Relaxed structures from a DFT study of these cases:
- a 2-atom Re cluster on monolayer MoTe2
- a single Re adatom on monolayer MoTe2
- a 3-atom Re cluster on monolayer MoTe2
- a 4-atom Re cluster on monolayer MoTe2
- a 5-atom Re cluster on monolayer MoTe2
- a 6-atom Re cluster on monolayer MoTe2

They can include metastable forms and reference structures, such as a clean host or a free molecule. Learned potentials proposed many of the starting structures, and made any amorphous part.

A slab (Mo16ReTe32, net moment 3 μB), relaxed in r2SCAN+rVV10:
49
Lattice="14.1584 0 0 7.0792 12.2615 0 0 0 22.1" pbc="T T F"
Te 6.92 4.18 1.848
Te 14.319 4.18 1.848
Te 17.698 10.034 1.848
Te 1.776 1.04 1.992
Te 5.303 1.04 1.991
Te 3.54 4.093 2
Te 5.304 7.149 2
Te 8.831 7.149 1.991
Te 12.407 7.149 1.992
Te 15.933 7.15 2
Te 7.067 10.204 1.991
Te 10.619 10.218 2.037
Te 14.171 10.204 1.991
Te 8.829 1.01 2.054
Te 12.408 1.011 2.054
Te 10.619 4.11 2.055
Mo 3.54 0.049 3.794
Re 10.619 2.044 3.794
Mo 5.314 3.105 3.794
Mo 15.924 3.105 3.794
Mo 8.425 3.31 3.794
Mo 12.812 3.31 3.794
Mo 3.538 6.13 3.794
Mo 7.048 6.108 3.794
Mo 14.19 6.108 3.794
Mo 10.618 6.207 3.794
Mo 8.807 9.172 3.794
Mo 12.432 9.172 3.794
Mo 15.964 9.18 3.794
Mo 19.432 9.18 3.794
Mo 17.698 11.772 3.794
Mo 7.145 12.223 3.794
Mo 14.092 12.223 3.794
Te 8.83 1.011 5.534
Te 12.408 1.011 5.534
Te 10.619 4.109 5.534
Te 1.777 1.04 5.597
Te 5.303 1.04 5.597
Te 3.54 4.093 5.588
Te 5.304 7.149 5.588
Te 8.83 7.15 5.597
Te 12.407 7.149 5.597
Te 15.933 7.15 5.588
Te 7.067 10.203 5.597
Te 10.619 10.218 5.551
Te 14.171 10.204 5.597
Te 6.92 4.179 5.74
Te 14.318 4.18 5.74
Te 17.698 10.034 5.74

A slab (Mo16ReTe32, net moment 2.9 μB), relaxed in PBEsol:
49
Lattice="13.9651 0 0 6.9826 12.0942 0 0 0 21.7983" pbc="T T F"
Te 6.823 4.123 1.781
Te 14.124 4.123 1.781
Te 17.457 9.895 1.781
Te 1.756 1.027 1.928
Te 5.227 1.027 1.928
Te 3.491 4.037 1.937
Te 5.232 7.052 1.937
Te 8.707 7.054 1.928
Te 12.241 7.054 1.928
Te 15.716 7.052 1.937
Te 6.971 10.06 1.928
Te 13.977 10.06 1.928
Te 8.7 0.992 2.005
Te 12.247 0.992 2.005
Te 10.474 4.064 2.005
Te 10.474 10.079 1.977
Mo 3.491 0.049 3.742
Re 10.474 2.016 3.744
Mo 5.24 3.062 3.742
Mo 15.707 3.062 3.742
Mo 8.299 3.272 3.742
Mo 12.649 3.272 3.742
Mo 3.491 6.047 3.742
Mo 6.951 6.025 3.742
Mo 13.997 6.025 3.742
Mo 10.474 6.136 3.743
Mo 8.686 9.046 3.743
Mo 12.262 9.046 3.742
Mo 15.746 9.055 3.742
Mo 19.167 9.055 3.742
Mo 17.456 11.598 3.742
Mo 7.06 12.05 3.743
Mo 13.888 12.05 3.743
Te 8.7 0.992 5.482
Te 12.247 0.992 5.482
Te 3.491 4.037 5.546
Te 10.474 4.064 5.482
Te 5.232 7.052 5.546
Te 15.716 7.052 5.546
Te 10.474 10.079 5.508
Te 1.755 1.027 5.557
Te 5.227 1.027 5.557
Te 8.707 7.054 5.557
Te 12.241 7.054 5.557
Te 6.971 10.06 5.557
Te 13.977 10.06 5.557
Te 6.823 4.124 5.703
Te 14.125 4.124 5.703
Te 17.456 9.894 5.703

A slab (Mo16ReTe32, net moment 2.9 μB), relaxed in rev-vdW-DF2:
49
Lattice="14.1524 0 0 7.0762 12.2564 0 0 0 22.0907" pbc="T T F"
Te 6.922 4.175 1.826
Te 14.307 4.175 1.827
Te 17.691 10.035 1.826
Te 1.777 1.039 1.973
Te 5.299 1.039 1.973
Te 8.822 1.008 2.041
Te 12.406 1.008 2.042
Te 3.538 4.09 1.984
Te 10.614 4.112 2.041
Te 5.303 7.147 1.984
Te 8.826 7.147 1.973
Te 12.403 7.147 1.973
Te 15.926 7.147 1.984
Te 7.065 10.198 1.973
Te 10.614 10.214 2.021
Te 14.164 10.198 1.973
Mo 3.538 0.049 3.792
Re 10.614 2.043 3.796
Mo 5.314 3.103 3.792
Mo 15.915 3.103 3.792
Mo 8.419 3.31 3.793
Mo 12.809 3.31 3.793
Mo 3.538 6.128 3.792
Mo 7.046 6.103 3.792
Mo 14.183 6.103 3.792
Mo 10.614 6.21 3.792
Mo 8.803 9.168 3.792
Mo 12.426 9.168 3.793
Mo 15.959 9.179 3.792
Mo 19.423 9.179 3.792
Mo 17.691 11.764 3.793
Mo 7.147 12.215 3.792
Mo 14.082 12.216 3.792
Te 8.821 1.007 5.546
Te 12.408 1.007 5.546
Te 10.614 4.114 5.546
Te 1.777 1.039 5.612
Te 5.3 1.039 5.612
Te 3.538 4.091 5.6
Te 5.303 7.147 5.6
Te 8.826 7.147 5.612
Te 12.403 7.147 5.612
Te 15.926 7.147 5.601
Te 7.064 10.198 5.612
Te 10.614 10.214 5.564
Te 14.164 10.198 5.612
Te 6.92 4.175 5.759
Te 14.308 4.175 5.759
Te 17.691 10.034 5.759

A slab (Mo16Re2Te32, net moment 2 μB), relaxed in r2SCAN+rVV10:
50
Lattice="14.1584 0 0 7.0792 12.2615 0 0 0 22.1" pbc="T T F"
Te 1.768 1.019 2.003
Te 5.307 1.016 1.994
Te 8.851 1.016 1.994
Te 12.39 1.019 2.002
Te 3.524 4.083 1.973
Te 7.079 4.092 2.023
Te 10.633 4.083 1.973
Te 14.158 4.084 2
Te 12.387 7.148 2
Te 15.93 7.148 2.001
Te 5.302 7.156 2.008
Te 8.856 7.156 2.008
Te 7.079 10.218 2.001
Te 10.62 10.219 1.997
Te 14.159 10.216 2.011
Te 17.697 10.219 1.996
Mo 7.079 0.008 3.798
Mo 1.777 3.068 3.792
Mo 5.257 3.066 3.777
Mo 8.901 3.065 3.777
Mo 12.382 3.068 3.792
Mo 3.531 6.096 3.788
Mo 10.627 6.097 3.788
Mo 14.158 6.129 3.793
Mo 7.08 6.157 3.801
Mo 8.853 9.211 3.797
Mo 12.379 9.192 3.798
Mo 15.939 9.192 3.798
Mo 19.464 9.211 3.797
Mo 7.079 12.26 3.797
Mo 10.62 12.257 3.794
Mo 17.696 12.257 3.793
Te 1.77 1.024 5.587
Te 5.304 1.03 5.586
Te 8.854 1.029 5.586
Te 12.388 1.024 5.587
Te 3.533 4.079 5.613
Te 7.079 4.091 5.553
Te 10.625 4.079 5.613
Te 14.158 4.083 5.585
Te 12.39 7.142 5.586
Te 15.926 7.142 5.586
Te 5.288 7.176 5.595
Te 8.87 7.176 5.596
Te 7.079 10.218 5.602
Te 10.624 10.226 5.597
Te 14.159 10.216 5.585
Te 17.694 10.226 5.597
Re 7.081 6.984 7.78
Re 7.083 4.905 8.042

A slab (Mo16Re2Te32), relaxed in r2SCAN+rVV10:
50
Lattice="14.1584 0 0 7.0792 12.2615 0 0 0 22.1" pbc="T T F"
Te 5.325 1.023 1.97
Te 8.849 1.013 1.98
Te 12.373 1.023 1.97
Te 7.073 4.077 1.991
Te 10.624 4.077 1.991
Te 5.31 7.15 1.979
Te 8.849 7.149 2.002
Te 15.928 7.136 2.007
Te 12.388 7.15 1.979
Te 7.079 10.215 1.965
Te 10.619 10.215 1.965
Te 14.16 10.209 1.992
Te 17.697 10.209 1.992
Te 1.77 1.078 2.083
Te 3.537 4.076 2.064
Te 14.16 4.077 2.063
Mo 7.079 0.003 3.779
Mo 10.619 0.002 3.78
Mo 5.344 3.029 3.808
Mo 12.354 3.03 3.808
Mo 8.849 3.058 3.777
Mo 7.066 6.125 3.786
Mo 10.632 6.124 3.786
Mo 3.576 6.157 3.806
Mo 14.122 6.157 3.806
Mo 5.327 9.189 3.775
Mo 8.849 9.215 3.776
Mo 12.37 9.19 3.775
Mo 15.929 9.185 3.788
Mo 10.688 12.234 3.768
Mo 21.169 12.234 3.768
Mo 15.928 3.139 3.895
Te 1.77 0.959 5.524
Te 5.328 0.99 5.608
Te 8.849 1.011 5.574
Te 12.37 0.991 5.608
Te 7.115 4.083 5.587
Te 10.583 4.083 5.587
Te 5.338 7.183 5.598
Te 8.849 7.158 5.563
Te 12.36 7.183 5.597
Te 15.928 7.153 5.594
Te 7.077 10.213 5.583
Te 10.621 10.213 5.582
Te 14.154 10.213 5.566
Te 17.702 10.213 5.567
Te 3.703 4.169 5.653
Te 13.995 4.17 5.652
Re 15.927 3.693 7.398
Re 1.767 1.685 8.07

A slab (Mo16Re2Te32, net moment 2 μB), relaxed in r2SCAN+rVV10:
50
Lattice="14.1584 0 0 7.0792 12.2615 0 0 0 22.1" pbc="T T F"
Te 1.766 1.024 1.989
Te 5.311 1.027 1.988
Te 8.847 1.027 1.988
Te 12.393 1.024 1.989
Te 3.532 4.083 1.975
Te 7.079 4.112 2.049
Te 10.626 4.083 1.975
Te 14.159 4.083 1.989
Te 5.331 7.14 2.049
Te 8.827 7.14 2.049
Te 12.383 7.152 1.988
Te 15.934 7.152 1.988
Te 7.079 10.226 1.975
Te 10.616 10.214 1.988
Te 14.159 10.218 1.998
Te 17.701 10.214 1.988
Mo 3.539 0 3.775
Mo 7.079 0.008 3.787
Mo 10.62 0.001 3.775
Mo 1.778 3.07 3.787
Mo 5.267 3.075 3.787
Mo 8.891 3.075 3.787
Mo 12.381 3.07 3.787
Mo 3.526 6.09 3.787
Mo 10.632 6.09 3.787
Mo 14.158 6.13 3.775
Mo 5.338 9.228 3.787
Mo 8.821 9.228 3.787
Mo 12.382 9.192 3.787
Mo 15.935 9.192 3.787
Mo 7.079 12.253 3.787
Mo 7.079 6.131 3.871
Te 1.77 1.022 5.574
Te 5.295 1.013 5.575
Te 8.863 1.014 5.575
Te 12.388 1.022 5.574
Te 7.079 3.99 5.647
Te 3.534 4.084 5.609
Te 10.625 4.084 5.609
Te 14.159 4.088 5.574
Te 12.403 7.145 5.575
Te 15.913 7.144 5.575
Te 5.226 7.201 5.646
Te 8.933 7.201 5.646
Te 7.08 10.225 5.609
Te 10.619 10.235 5.575
Te 14.159 10.218 5.576
Te 17.698 10.235 5.575
Re 7.079 6.131 7.129
Re 7.082 6.132 9.285

A slab (Mo16Re2Te32, net moment 2 μB), relaxed in r2SCAN+rVV10:
50
Lattice="14.1584 0 0 7.0792 12.2615 0 0 0 22.1" pbc="T T F"
Te 1.894 1.108 1.875
Te 5.237 1.107 1.882
Te 12.542 1.111 1.942
Te 8.716 1.158 1.913
Te 6.987 4.163 1.874
Te 14.296 4.152 1.875
Te 5.329 7.035 1.874
Te 15.966 7.047 1.882
Te 17.75 10.034 1.913
Te 8.849 7.153 2.026
Te 12.449 7.157 2.023
Te 10.653 10.268 2.023
Te 10.637 4.015 2.113
Te 3.564 4.101 2.057
Te 7.026 10.27 2.113
Te 14.28 10.288 2.108
Mo 3.56 0.136 3.794
Mo 0.307 0.242 3.794
Mo 6.851 0.248 3.794
Re 10.644 1.637 3.794
Mo 5.381 3.06 3.794
Mo 15.905 3.052 3.794
Mo 8.538 3.229 3.794
Mo 12.751 3.211 3.794
Mo 6.994 6.082 3.794
Mo 10.657 6.142 3.794
Mo 14.286 6.08 3.794
Mo 17.729 6.195 3.794
Mo 5.296 8.845 3.794
Mo 16.029 8.875 3.794
Mo 8.878 9.223 3.794
Mo 12.432 9.221 3.794
Mo 16.368 11.494 3.794
Re 19.128 11.465 3.794
Te 10.637 4.015 5.475
Te 3.564 4.101 5.531
Te 7.026 10.27 5.476
Te 14.28 10.288 5.48
Te 12.542 1.111 5.646
Te 8.849 7.152 5.562
Te 12.449 7.157 5.566
Te 10.653 10.268 5.566
Te 1.894 1.108 5.713
Te 5.237 1.107 5.706
Te 8.715 1.158 5.675
Te 6.987 4.163 5.714
Te 14.296 4.152 5.713
Te 5.329 7.035 5.714
Te 15.966 7.047 5.706
Te 17.749 10.034 5.675

A slab (Mo16Re2Te32), relaxed in PBEsol:
50
Lattice="13.9651 0 0 6.9826 12.0942 0 0 0 21.7983" pbc="T T F"
Te 5.253 1.001 1.911
Te 8.728 0.996 1.93
Te 12.204 1.001 1.91
Te 6.983 4.021 1.931
Te 10.474 4.021 1.931
Te 15.711 7.042 1.942
Te 5.241 7.058 1.921
Te 8.728 7.054 1.949
Te 12.215 7.058 1.921
Te 6.982 10.079 1.92
Te 10.475 10.079 1.92
Te 13.969 10.067 1.945
Te 17.453 10.067 1.945
Te 1.746 1.04 1.991
Te 3.51 4.029 1.969
Te 13.946 4.029 1.969
Mo 6.979 0.003 3.737
Mo 10.477 0.002 3.737
Mo 5.272 2.984 3.746
Mo 8.728 3.015 3.732
Mo 12.185 2.984 3.746
Mo 6.967 6.039 3.738
Mo 10.489 6.039 3.738
Mo 3.524 6.069 3.748
Mo 13.933 6.069 3.748
Mo 15.711 9.05 3.748
Mo 5.253 9.063 3.735
Mo 8.728 9.091 3.735
Mo 12.203 9.063 3.735
Mo 10.534 12.086 3.726
Mo 20.887 12.086 3.726
Mo 15.711 3.082 3.773
Te 1.746 1.023 5.482
Te 8.728 0.998 5.541
Te 7.008 4.025 5.546
Te 10.448 4.025 5.546
Te 8.728 7.056 5.525
Te 6.982 10.083 5.545
Te 10.475 10.083 5.545
Te 13.961 10.073 5.535
Te 17.46 10.073 5.535
Te 5.251 0.986 5.576
Te 12.205 0.986 5.576
Te 3.61 4.09 5.573
Te 13.846 4.09 5.573
Te 15.711 7.033 5.559
Te 5.258 7.074 5.559
Te 12.198 7.074 5.559
Re 15.711 3.879 7.431
Re 1.746 1.883 7.986

A slab (Mo16Re2Te32, net moment 2 μB), relaxed in rev-vdW-DF2:
50
Lattice="14.1524 0 0 7.0762 12.2564 0 0 0 22.0907" pbc="T T F"
Te 1.769 1.03 2.013
Te 5.32 1.016 1.956
Te 8.845 1.019 1.98
Te 12.371 1.016 1.956
Te 3.543 4.089 1.991
Te 7.073 4.081 1.982
Te 10.617 4.081 1.982
Te 14.148 4.089 1.991
Te 5.306 7.149 1.978
Te 8.845 7.149 1.996
Te 12.384 7.15 1.978
Te 15.922 7.147 1.983
Te 7.074 10.21 1.976
Te 10.617 10.21 1.976
Te 14.153 10.21 1.984
Te 17.69 10.21 1.984
Mo 7.071 0.002 3.789
Mo 10.619 0.002 3.789
Mo 5.315 3.03 3.784
Mo 12.375 3.029 3.783
Mo 8.845 3.063 3.789
Mo 15.922 3.094 3.804
Mo 7.064 6.124 3.795
Mo 10.627 6.124 3.795
Mo 14.147 6.143 3.797
Mo 17.696 6.143 3.797
Mo 5.311 9.188 3.792
Mo 8.845 9.205 3.796
Mo 12.38 9.188 3.791
Mo 15.921 9.19 3.793
Mo 10.667 12.254 3.78
Mo 21.176 12.253 3.78
Te 1.769 1.023 5.559
Te 5.32 1.013 5.627
Te 8.845 1.017 5.597
Te 12.37 1.013 5.627
Te 3.562 4.112 5.617
Te 7.078 4.075 5.598
Te 10.613 4.075 5.598
Te 14.128 4.112 5.615
Te 8.845 7.148 5.596
Te 5.313 7.158 5.612
Te 12.378 7.158 5.612
Te 15.921 7.152 5.617
Te 7.072 10.219 5.603
Te 10.619 10.219 5.603
Te 14.153 10.215 5.599
Te 17.69 10.216 5.599
Re 15.919 3.905 7.803
Re 1.762 1.844 8.095

A slab (Mo16Re2Te32, net moment 2 μB), relaxed in PBEsol:
50
Lattice="13.9651 0 0 6.9826 12.0942 0 0 0 21.7983" pbc="T T F"
Te 1.741 1.011 1.931
Te 5.238 1.012 1.926
Te 8.727 1.012 1.926
Te 12.225 1.011 1.931
Te 3.484 4.027 1.912
Te 10.481 4.027 1.912
Te 13.965 4.026 1.931
Te 12.215 7.054 1.926
Te 15.715 7.054 1.926
Te 6.983 10.087 1.912
Te 10.471 10.075 1.926
Te 13.965 10.079 1.94
Te 17.46 10.075 1.926
Te 6.982 4.054 1.989
Te 5.257 7.043 1.989
Te 8.708 7.043 1.989
Mo 3.491 0 3.723
Mo 6.982 0.011 3.735
Mo 10.475 0 3.723
Mo 1.756 3.03 3.736
Mo 5.192 3.031 3.736
Mo 8.773 3.031 3.736
Mo 12.209 3.03 3.736
Mo 3.475 6.005 3.736
Mo 10.49 6.005 3.736
Mo 13.965 6.046 3.723
Mo 5.265 9.105 3.736
Mo 8.7 9.105 3.736
Mo 12.21 9.065 3.735
Mo 15.72 9.065 3.735
Mo 6.983 12.082 3.736
Mo 6.983 6.047 3.817
Te 1.746 1.008 5.532
Te 5.222 0.998 5.534
Te 8.743 0.998 5.534
Te 12.219 1.008 5.532
Te 13.965 4.032 5.531
Te 12.236 7.047 5.534
Te 15.695 7.047 5.534
Te 10.475 10.096 5.534
Te 13.965 10.079 5.53
Te 17.456 10.097 5.534
Te 6.982 3.929 5.594
Te 3.489 4.03 5.57
Te 10.477 4.03 5.57
Te 5.148 7.106 5.594
Te 8.817 7.106 5.594
Te 6.983 10.082 5.57
Re 6.983 6.047 7.117
Re 6.983 6.047 9.252

A slab (Mo16Re2Te32, net moment 2 μB), relaxed in rev-vdW-DF2:
50
Lattice="14.1524 0 0 7.0762 12.2564 0 0 0 22.0907" pbc="T T F"
Te 1.765 1.024 1.975
Te 5.308 1.026 1.97
Te 8.844 1.026 1.97
Te 12.387 1.024 1.975
Te 3.53 4.081 1.956
Te 7.076 4.107 2.033
Te 10.623 4.081 1.956
Te 14.152 4.081 1.975
Te 5.326 7.139 2.033
Te 8.827 7.139 2.033
Te 12.379 7.148 1.97
Te 15.926 7.148 1.97
Te 7.076 10.223 1.956
Te 10.611 10.211 1.97
Te 14.152 10.214 1.984
Te 17.694 10.211 1.97
Mo 3.538 0 3.775
Mo 7.076 0.011 3.785
Mo 10.615 0 3.775
Mo 1.779 3.07 3.786
Mo 5.262 3.071 3.785
Mo 8.89 3.071 3.785
Mo 12.374 3.07 3.786
Mo 3.522 6.086 3.785
Mo 10.631 6.086 3.785
Mo 14.152 6.128 3.775
Mo 5.336 9.228 3.785
Mo 8.816 9.228 3.785
Mo 12.374 9.187 3.785
Mo 15.931 9.187 3.785
Mo 7.076 12.245 3.786
Mo 7.076 6.128 3.866
Te 1.769 1.021 5.588
Te 5.292 1.012 5.591
Te 8.86 1.012 5.591
Te 12.383 1.021 5.588
Te 3.534 4.083 5.625
Te 10.619 4.083 5.625
Te 14.152 4.085 5.588
Te 12.399 7.141 5.591
Te 15.906 7.141 5.591
Te 7.076 10.219 5.625
Te 10.615 10.231 5.591
Te 14.152 10.214 5.587
Te 17.69 10.231 5.591
Te 7.076 3.984 5.653
Te 5.219 7.2 5.653
Te 8.933 7.2 5.653
Re 7.076 6.128 7.184
Re 7.077 6.128 9.327

A slab (Mo16Re3Te32, net moment 1 μB), relaxed in r2SCAN+rVV10:
51
Lattice="14.1584 0 0 7.0792 12.2615 0 0 0 22.1" pbc="T T F"
Te 3.545 4.011 1.909
Te 15.865 7.195 1.908
Te 1.769 0.992 1.964
Te 5.346 1.043 2.039
Te 12.363 1.015 1.99
Te 7.098 4.104 2.031
Te 10.6 4.069 1.99
Te 14.133 4.072 1.986
Te 5.299 7.147 2.047
Te 8.858 7.159 2.01
Te 12.362 7.167 1.964
Te 7.09 10.223 2.009
Te 10.649 10.236 1.973
Te 14.194 10.239 2.039
Te 17.722 10.226 2.03
Te 8.875 1.037 2.065
Mo 1.788 3.038 3.742
Mo 17.51 6.022 3.675
Mo 14.144 6.161 3.741
Mo 3.539 0.001 3.785
Mo 7.103 0.014 3.839
Mo 14.132 0.039 3.774
Mo 12.354 3.046 3.792
Mo 5.295 3.126 3.817
Mo 8.862 3.112 3.836
Mo 7.135 6.11 3.816
Mo 10.64 6.088 3.774
Mo 8.888 9.219 3.779
Mo 12.39 9.195 3.786
Mo 15.973 9.153 3.817
Mo 19.478 9.255 3.816
Mo 17.745 12.249 3.836
Te 5.074 7.017 5.386
Te 14.161 4.089 5.523
Te 1.768 1.038 5.565
Te 5.3 1.043 5.588
Te 8.881 1.04 5.615
Te 12.408 1.031 5.626
Te 3.476 4.069 5.58
Te 10.637 4.099 5.626
Te 12.401 7.143 5.565
Te 15.88 7.107 5.58
Te 8.949 7.205 5.626
Te 10.661 10.242 5.588
Te 14.173 10.199 5.588
Te 7.174 10.278 5.626
Te 7.059 4.121 5.727
Te 17.718 10.184 5.727
Re 6.9 6.54 7.11
Re 5.575 8.835 7.112
Re 6.368 7.762 8.947

A slab (Mo16Re3Te32, net moment 1 μB), relaxed in r2SCAN+rVV10:
51
Lattice="14.1584 0 0 7.0792 12.2615 0 0 0 22.1" pbc="T T F"
Te 1.756 1.02 1.986
Te 5.306 1.026 1.965
Te 3.536 4.091 2.001
Te 7.075 4.088 1.965
Te 10.636 4.086 1.984
Te 14.146 4.079 1.999
Te 8.855 7.146 1.987
Te 5.307 7.166 1.988
Te 12.39 7.15 1.988
Te 15.93 7.167 2.001
Te 7.093 10.209 1.958
Te 10.626 10.213 1.985
Te 14.166 10.204 1.977
Te 8.892 1 2.076
Te 12.368 1.003 2.05
Te 17.704 10.247 2.055
Mo 3.543 0.005 3.766
Mo 5.323 3.06 3.779
Mo 8.852 3.133 3.779
Mo 12.366 3.084 3.81
Mo 15.917 3.062 3.789
Mo 7.075 6.122 3.769
Mo 10.624 6.122 3.786
Mo 14.156 6.131 3.783
Mo 17.697 6.143 3.791
Mo 5.37 9.217 3.778
Mo 8.842 9.198 3.777
Mo 12.401 9.195 3.783
Mo 15.893 9.208 3.81
Mo 7.088 12.198 3.775
Mo 14.105 12.22 3.777
Mo 17.741 12.243 3.885
Te 1.778 1.004 5.563
Te 5.283 1.018 5.577
Te 8.69 1.107 5.588
Te 3.543 4.085 5.572
Te 7.067 4.111 5.583
Te 10.608 4.099 5.61
Te 14.165 4.106 5.585
Te 15.916 7.138 5.584
Te 5.33 7.153 5.567
Te 8.847 7.152 5.564
Te 12.385 7.155 5.578
Te 7.101 10.205 5.613
Te 10.62 10.217 5.561
Te 14.139 10.222 5.612
Te 12.506 1.072 5.687
Te 17.706 10.106 5.67
Re 10.523 0.057 7.057
Re 8.685 1.056 8.421
Re 10.402 0.127 9.353

A slab (Mo16Re3Te32, net moment 1 μB), relaxed in r2SCAN+rVV10:
51
Lattice="14.1584 0 0 7.0792 12.2615 0 0 0 22.1" pbc="T T F"
Te 1.776 1.021 2.001
Te 5.315 1.016 2.043
Te 12.379 1.019 1.988
Te 3.55 4.081 2.004
Te 7.067 4.082 1.983
Te 10.623 4.076 1.961
Te 14.159 4.087 2.012
Te 5.307 7.142 1.972
Te 8.845 7.148 1.982
Te 12.393 7.138 1.953
Te 15.934 7.16 1.985
Te 7.076 10.222 1.977
Te 10.608 10.233 1.959
Te 17.711 10.217 1.999
Te 8.821 1.004 2.076
Te 14.163 10.247 2.068
Mo 14.151 0.003 3.782
Mo 1.781 3.062 3.797
Mo 5.324 3.083 3.814
Mo 8.856 3.134 3.784
Mo 12.369 3.059 3.789
Mo 7.065 6.122 3.775
Mo 10.638 6.115 3.757
Mo 17.698 6.136 3.785
Mo 14.155 6.155 3.787
Mo 5.327 9.168 3.769
Mo 8.854 9.21 3.764
Mo 12.312 9.151 3.76
Mo 15.988 9.171 3.796
Mo 10.606 12.236 3.804
Mo 17.731 12.241 3.812
Mo 7.028 0.032 3.87
Te 8.853 7.152 5.541
Te 1.747 1.016 5.587
Te 12.417 1.024 5.598
Te 3.533 4.112 5.59
Te 7.088 4.114 5.605
Te 10.633 4.124 5.589
Te 14.153 4.092 5.572
Te 5.32 7.145 5.581
Te 12.363 7.127 5.579
Te 15.942 7.133 5.599
Te 14.103 10.066 5.552
Te 7.091 10.206 5.564
Te 10.595 10.197 5.596
Te 17.743 10.215 5.633
Te 5.203 1.082 5.665
Te 8.994 1.151 5.656
Re 14.242 12.184 7.009
Re 15.949 10.435 7.651
Re 9.03 0.225 8.371

A slab (Mo16Re3Te32, net moment 1 μB), relaxed in r2SCAN+rVV10:
51
Lattice="14.1584 0 0 7.0792 12.2615 0 0 0 22.1" pbc="T T F"
Te 8.783 1.064 1.916
Te 17.702 10.14 1.916
Te 1.784 1.03 1.998
Te 5.286 1.037 1.966
Te 12.379 1.016 2.034
Te 3.57 4.105 1.981
Te 7.113 4.11 2.034
Te 10.637 4.092 2.03
Te 14.173 4.096 1.998
Te 12.365 7.145 2
Te 15.93 7.125 1.966
Te 5.346 7.171 2.034
Te 7.093 10.232 2.03
Te 10.601 10.201 2
Te 14.134 10.204 1.989
Te 8.875 7.168 2.072
Mo 7.061 0.027 3.747
Mo 15.943 9.167 3.747
Mo 17.523 12.161 3.673
Mo 8.882 3.031 3.817
Mo 1.799 3.082 3.777
Mo 5.32 3.066 3.787
Mo 12.408 3.116 3.801
Mo 3.545 6.14 3.788
Mo 7.099 6.143 3.84
Mo 10.664 6.116 3.846
Mo 14.142 6.161 3.78
Mo 8.858 9.242 3.846
Mo 12.361 9.18 3.798
Mo 19.455 9.242 3.817
Mo 10.637 12.232 3.78
Mo 7.133 12.253 3.801
Te 12.156 0.887 5.408
Te 14.164 10.221 5.532
Te 5.322 1.016 5.571
Te 8.803 0.981 5.577
Te 1.844 1.072 5.599
Te 3.579 4.11 5.577
Te 7.093 4.071 5.598
Te 14.239 4.126 5.599
Te 5.302 7.173 5.598
Te 8.876 7.168 5.622
Te 12.414 7.162 5.626
Te 15.929 7.166 5.571
Te 10.64 10.235 5.626
Te 17.639 10.199 5.577
Te 10.647 4.05 5.713
Te 7.061 10.261 5.713
Re 13.977 0.391 7.144
Re 12.636 2.712 7.144
Re 13.058 1.408 8.936

A slab (Mo16Re3Te32, net moment 1 μB), relaxed in r2SCAN+rVV10:
51
Lattice="14.1584 0 0 7.0792 12.2615 0 0 0 22.1" pbc="T T F"
Te 3.542 4.008 1.916
Te 15.861 7.194 1.916
Te 1.772 0.993 1.967
Te 5.346 1.04 2.032
Te 12.365 1.014 1.999
Te 7.093 4.101 2.031
Te 10.6 4.071 1.999
Te 14.133 4.072 1.987
Te 5.299 7.146 2.034
Te 8.864 7.162 1.998
Te 12.365 7.169 1.967
Te 7.095 10.226 1.998
Te 10.65 10.236 1.982
Te 14.193 10.241 2.033
Te 17.718 10.223 2.031
Te 8.876 1.037 2.073
Mo 1.782 3.036 3.747
Mo 17.522 6.029 3.673
Mo 14.139 6.156 3.747
Mo 3.547 0.01 3.788
Mo 7.098 0.011 3.84
Mo 14.141 0.03 3.779
Mo 12.361 3.049 3.798
Mo 5.296 3.11 3.817
Mo 8.859 3.113 3.847
Mo 7.133 6.124 3.801
Mo 10.636 6.101 3.78
Mo 8.878 9.213 3.778
Mo 12.401 9.198 3.788
Mo 15.96 9.162 3.817
Mo 19.489 9.246 3.801
Mo 17.745 12.247 3.847
Te 5.073 7.015 5.413
Te 14.163 4.09 5.532
Te 1.771 1.035 5.57
Te 5.302 1.043 5.599
Te 8.876 1.037 5.621
Te 12.414 1.032 5.626
Te 3.48 4.067 5.576
Te 10.64 4.104 5.626
Te 12.401 7.147 5.57
Te 15.881 7.111 5.576
Te 8.923 7.203 5.6
Te 10.66 10.242 5.576
Te 14.173 10.201 5.599
Te 7.16 10.258 5.601
Te 7.062 4.132 5.711
Te 17.728 10.18 5.711
Re 6.9 6.523 7.142
Re 5.558 8.845 7.139
Re 5.983 7.544 8.933

A slab (Mo16Re3Te32, net moment 1 μB), relaxed in r2SCAN+rVV10:
51
Lattice="14.1584 0 0 7.0792 12.2615 0 0 0 22.1" pbc="T T F"
Te 14.464 4.169 1.69
Te 8.668 7.293 1.705
Te 6.964 4.218 1.776
Te 1.799 1.011 1.936
Te 12.387 7.123 1.935
Te 5.24 7.189 1.931
Te 17.601 10.131 1.904
Te 6.99 10.238 1.91
Te 12.331 0.906 1.962
Te 5.363 1.012 1.999
Te 3.647 4.066 1.975
Te 10.844 4.207 1.963
Te 15.909 7.148 1.99
Te 10.604 10.222 1.964
Te 14.156 10.203 1.97
Te 8.769 1.135 2.276
Mo 12.989 3.069 3.553
Mo 10.313 6.344 3.608
Mo 3.546 0.036 3.748
Mo 1.823 3.065 3.714
Mo 8.775 3.763 3.707
Mo 7.098 6.237 3.671
Mo 12.39 9.147 3.711
Mo 8.742 9.19 3.684
Mo 19.387 9.207 3.741
Mo 7.098 12.233 3.722
Mo 5.402 3.055 3.784
Mo 14.195 5.99 3.754
Mo 3.541 6.114 3.752
Mo 15.898 9.168 3.809
Re 10.688 2.198 3.881
Mo 17.65 11.881 3.891
Mo 14.041 12.131 3.875
Re 11.406 4.559 4.909
Te 1.77 1.016 5.528
Te 3.575 4.063 5.531
Te 12.313 7.085 5.498
Te 5.313 7.152 5.51
Te 7.038 10.22 5.522
Te 10.57 10.19 5.466
Te 5.286 1.022 5.613
Te 12.394 0.967 5.553
Te 15.904 7.084 5.556
Te 8.745 7.226 5.565
Te 14.056 10.06 5.625
Te 14.267 4.072 5.67
Te 6.996 4.182 5.742
Te 17.681 9.984 5.721
Te 8.777 0.6 5.849
Re 9.401 3.116 5.971
Te 10.999 4.367 7.556
